{"compound": "ordered Zn0.5Hg0.5S0.5Te0.25Se0.25", "space_group": "Pm", "method": "DFT-PBE", "min. S–1NN distance [Å]": 2.345, "d_max from S to its first coordination shell [Å]": 2.618}
{"compound": "ordered PbS0.8Se0.2", "space_group": "C2/m", "method": "DFT-r2SCAN", "min. S–1NN distance [Å]": 2.970, "d_max from S to its first coordination shell [Å]": 3.032}
{"compound": "ordered SnS1.5Te0.5", "space_group": "C2", "method": "DFT-r2SCAN", "min. S–1NN distance [Å]": 2.419, "d_max from S to its first coordination shell [Å]": 2.426}
{"compound": "ordered Hg0.5Zn0.5S", "space_group": "Cm", "method": "DFT-r2SCAN", "min. S–1NN distance [Å]": 2.344, "d_max from S to its first coordination shell [Å]": 2.560}
{"compound": "Mo4SSe6Te", "space_group": "Pm", "method": "PBE+D3(BJ)", "min. S–1NN distance [Å]": 2.397, "d_max from S to its first coordination shell [Å]": 2.412}
{"compound": "MoReS8Ta2", "space_group": "Cm", "method": "r2SCAN+D3(BJ)", "min. S–1NN distance [Å]": 2.382, "d_max from S to its first coordination shell [Å]": 2.465}
{"compound": "ordered InSe0.5S0.5", "space_group": "Pm", "method": "PBE+D3(BJ)", "min. S–1NN distance [Å]": 2.540, "d_max from S to its first coordination shell [Å]": 2.554}
{"compound": "FeS4Ti2", "space_group": "C2/m", "method": "DFT-PBEsol", "min. S–1NN distance [Å]": 2.251, "d_max from S to its first coordination shell [Å]": 2.462}